Calculated properties

## Σ3(774)/(558)[11̄0] asymmetric tilt GB in bcc Nb
r2SCAN results
remark: may depend on the cell's size
nearest-neighbor Nb-Nb distance (shortest): 2.49 Å